{"compound": "Al-site Co at the [1-10] symmetric tilt Σ3 (111) grain boundary in CsCl-type IrAl", "system": "one solute atom per 0.62 nm²", "method": "PBEsol", "remark": "not checked against measurements", "min E_seg vs. substitutional solute in bulk IrAl (E_seg < 0: segregation favored) [eV]": 0.42}